cubic Ca2HfZrO6 (Fm-3m), at the lattice parameters of Sr2HfZrO6 by LAK -> calculated band gap 4.21 eV
cubic Mg3Sb2 (Pn-3m) by WC -> calculated band gap 0.38 eV; vs experiment: Mg3Sb2 (α, P-3m1): band gap = 0.82 eV (298 K)